DFT results

HfZrN [Pm], ε_biax = +1.5% in the (001) plane, all other strains zero
functional: r2SCAN
density of states within about 0.4 eV of the Fermi level: 0.442 states/eV per atom
energy relative to the unstrained cell: 8.531 meV/atom
mean in-plane stress, positive in tension: 6.609 GPa

magnetite (iron(II,III) oxide)
functional: PBE
density of states within about 0.4 eV of the Fermi level: 0.431 states/eV per atom
spin polarisation near the Fermi level: -82.97 %
largest spin moment on one atom: 4.055 μB
measured: ordered moment = 3.6 μB (single crystal, for Fe, 298 K, B (octahedral) site, possibly 1.2% Ti, room temperature uncertain)